{"formula": "CsIr2As2", "sg": "I4/mmm", "xc": "r2SCAN meta-GGA", "states at the Fermi level per eV per atom of its element (Ir 5d)": 0.25, "states at the Fermi level per eV per atom of its element (As 4s)": 0.007, "states at the Fermi level per eV per atom of its element (As 4p)": 0.26}
{"formula": "PdIr5S8", "sg": "F-43m", "xc": "r2SCAN meta-GGA", "states at the Fermi level per eV per atom of its element (Pd 4d)": 0.53, "states at the Fermi level per eV per atom of its element (Ir 5d)": 0.61, "states at the Fermi level per eV per atom of its element (S 3p)": 0.30}
{"formula": "LaRhGeSi", "sg": "P21/m", "xc": "r2SCAN meta-GGA", "states at the Fermi level per eV per atom of its element (La 5d)": 0.68, "states at the Fermi level per eV per atom of its element (La 4f)": 0.12, "states at the Fermi level per eV per atom of its element (Rh 4d)": 0.50, "states at the Fermi level per eV per atom of its element (Ge 4s)": 0.063, "states at the Fermi level per eV per atom of its element (Ge 4p)": 0.22, "states at the Fermi level per eV per atom of its element (Si 3p)": 0.33}
{"formula": "Bi2Sb2Te3", "sg": "R-3m", "xc": "r2SCAN+rVV10", "states at the Fermi level per eV per atom of its element (Bi 6s)": 0.002, "states at the Fermi level per eV per atom of its element (Bi 6p)": 0.016, "states at the Fermi level per eV per atom of its element (Sb 5s)": 0.001, "states at the Fermi level per eV per atom of its element (Sb 5p)": 0.062, "states at the Fermi level per eV per atom of its element (Te 5s)": 0.005, "states at the Fermi level per eV per atom of its element (Te 5p)": 0.020}
{"formula": "La3Ag2Si4", "sg": "C2/m", "xc": "r2SCAN meta-GGA", "states at the Fermi level per eV per atom of its element (La 5d)": 1.02, "states at the Fermi level per eV per atom of its element (La 4f)": 0.068, "states at the Fermi level per eV per atom of its element (Ag 4d)": 0.061, "states at the Fermi level per eV per atom of its element (Si 3p)": 0.19}
{"formula": "Zr2CuGa2", "sg": "C2/m", "xc": "r2SCAN meta-GGA", "states at the Fermi level per eV per atom of its element (Zr 4d)": 0.72, "states at the Fermi level per eV per atom of its element (Cu 3d)": 0.11, "states at the Fermi level per eV per atom of its element (Ga 4s)": 0.011, "states at the Fermi level per eV per atom of its element (Ga 4p)": 0.18}
{"formula": "YScNiIr", "sg": "F-43m", "xc": "r2SCAN meta-GGA", "states at the Fermi level per eV per atom of its element (Y 4d)": 0.39, "states at the Fermi level per eV per atom of its element (Sc 3d)": 0.38, "states at the Fermi level per eV per atom of its element (Ni 3d)": 0.53, "states at the Fermi level per eV per atom of its element (Ir 5d)": 0.28}
{"formula": "La4IrS3", "sg": "I4/mmm", "xc": "r2SCAN+rVV10", "states at the Fermi level per eV per atom of its element (La 5d)": 1.49, "states at the Fermi level per eV per atom of its element (La 4f)": 0.15, "states at the Fermi level per eV per atom of its element (Ir 5d)": 0.55, "states at the Fermi level per eV per atom of its element (S 3p)": 0.079}
{"formula": "Ag3O4", "sg": "P21/c", "xc": "r2SCAN meta-GGA", "states at the Fermi level per eV per atom of its element (Ag 4d)": 0.34, "states at the Fermi level per eV per atom of its element (O 2p)": 0.37}
{"formula": "ScNiRuIn", "sg": "F-43m", "xc": "r2SCAN meta-GGA", "states at the Fermi level per eV per atom of its element (Sc 3d)": 0.22, "states at the Fermi level per eV per atom of its element (Ni 3d)": 0.37, "states at the Fermi level per eV per atom of its element (Ru 4d)": 0.31, "states at the Fermi level per eV per atom of its element (In 5s)": 0.006, "states at the Fermi level per eV per atom of its element (In 5p)": 0.18}
{"formula": "Sr3Pd4Ge2", "sg": "C2/m", "xc": "r2SCAN meta-GGA", "states at the Fermi level per eV per atom of its element (Sr 4d)": 0.34, "states at the Fermi level per eV per atom of its element (Pd 4d)": 0.26, "states at the Fermi level per eV per atom of its element (Ge 4s)": 0.055, "states at the Fermi level per eV per atom of its element (Ge 4p)": 0.77}
{"formula": "La6SnBi5", "sg": "C2/m", "xc": "r2SCAN+rVV10", "states at the Fermi level per eV per atom of its element (La 5d)": 0.28, "states at the Fermi level per eV per atom of its element (La 4f)": 0.092, "states at the Fermi level per eV per atom of its element (Sn 5s)": 0.002, "states at the Fermi level per eV per atom of its element (Sn 5p)": 1.64, "states at the Fermi level per eV per atom of its element (Bi 6s)": 0.002, "states at the Fermi level per eV per atom of its element (Bi 6p)": 0.38}